Computed values

Crystal	Symmetry	Case	Method	Result	observed
wurtzite AlAs	P63mc	(11-20) surface, 10.0 Å film	PBE0@PBE	valence band maximum below the vacuum level 6.2 eV	AlAs (F-43m): ionisation energy 6 eV
elpasolite dipotassium sodium aluminum hexafluoride	-	(110)-oriented surface, 8.6 Å film	PBEsol	E_vac − E_CBM 2.0 eV	-